GaPt2TiSr [I-4m2, #119], -0.5% equibiaxial strain in (001) by HSE06 => calculated electronic band gap 0.00 eV
Al6Ag [C2/m, #12] by MACE-MPA-0 (machine-learned potential) => lowest zone-center optical phonon frequency (negative if imaginary) 66.57 cm⁻¹
ZnCd3Te4 [Pmm2, #25] by PBEsol (remark: doubtful) => total (electronic + ionic) dielectric constant 11.9
CdZn2Se3 [Cmc21, #36] by optB86b-vdW (remark: doubtful: it includes the strain energy of another functional's geometry) => mixing energy relative to CdSe and ZnSe in the P63mc structure 1.316 meV/atom
Ba3Lu2O6 [I4/mmm] by LDA => harmonic mean of the directional hole effective masses 1.695 m_0
CaH4O2Br2 [C2/m] by HSE06 (remark: without LO-TO splitting) => highest optical phonon frequency at Γ 3684 cm⁻¹
ThK2Br6 [P-31m, #162], -1% uniaxial strain parallel to [11-20] by rVV10 => calculated electronic band gap 3.79 eV
Cd2GeS4 [I-42m], on the lattice of Co2GeS4 by r²SCAN+rVV10 => calculated electronic band gap 2.06 eV
RhMgTlI6 [P312, #149] by r²SCAN => lowest zone-center optical phonon frequency (negative if imaginary) 23.39 cm⁻¹
A15 V3Ga [Pm-3n] by PBEsol => volume 13.2 Å3/atom
Zn6SeTe5 [Pmm2] by r²SCAN+rVV10 => average electron effective mass 0.12 m_0
AlSiP [P3m1] by HISS+SOC => calculated Eg^dir 3.078 eV
NiRuCoAl [Pmmm, #47] by PBEsol+SOC => DOS within ~0.2 eV of EF 1.087 states/eV per atom, maximum site-projected spin moment 1.678 Bohr magnetons, maximum absolute site-resolved orbital moment m_orb 0.101 Bohr magnetons
BaLaPt2Bi2 [P-3m1] by HSE06 (remark: without LO-TO splitting) => highest optical phonon frequency at Γ 144 cm⁻¹
Ag4C2S3O3 [Pm, #6] by BEEF-vdW (remark: doubtful: it relaxed to a cell whose proportions differ from the given one's by over 8%) => volume 20.4 Å3/atom
aluminium arsenide, +1.5% uniaxial strain parallel to [110] by RS-DDH => calculated Eg^dir 2.671 eV [measured: unstrained AlAs (zinc blende, F-43m): smallest direct gap = 3.03 eV (300 K)]
AlTi2 [I4/mcm, #140] by HSE06 => calculated electronic band gap 0.00 eV
Tl2RbKO2 [Cm, #8] by EV93 => harmonic mean of the directional hole effective masses 1.813 m_0
PbIrZrLi [F-43m, #216] by vdW-DF-cx => volume 17.5 Å3/atom
PdRhTi4 [P4/mmm, #123] by AM05 => DOS within ~0.2 eV of EF 0.701 states/eV per atom
ZrTe2 [R-3m] by r²SCAN+D3(BJ) => volume 31.9 Å3/atom
NiWTi2 [P4/mmm, #123] by EAM (force field) => volume 15.6 Å3/atom
AlB5N6 [P3m1, #156], 10 GPa by DD-RSH-CAM => calculated electronic band gap 5.52 eV
NbTa5Zr2O12 [P1, #1] by PBEsol => harmonic mean of the directional hole effective masses 2.319 m_0, isotropic shear modulus μ (Hill approximation) 64.46 GPa, Hill-averaged Young's modulus 168.6 GPa, ω_max(Γ) of the simulation cell 764.2 cm⁻¹, mixing energy relative to ZrNb3O6 and ZrTa3O6 in the R-3 structure -1.709 meV/atom, Hill-averaged Poisson ratio 0.307